Calculated properties

CuFeBr2I2 (P1, no. 1), +2% biaxial strain in the (001) plane, other dimensions held / DFT (r2SCAN) / net spin moment 0.00 μ_B/atom
Sc4TaTiCo6 (I4/mmm, no. 139) / DFT (PBEsol) / net spin moment 0.21 μ_B/atom
CrPd3Au (C2/c), spins alternating (001) planes / DFT (r2SCAN) / net spin moment 0.00 μ_B/atom
beta-MnB, -0.75% uniaxial strain along [010] / optPBE-vdW / net spin moment 0.87 μ_B/atom [experiment: unstrained MnB (Pnma): saturation moment per atom = 0.96 μB (0 K)]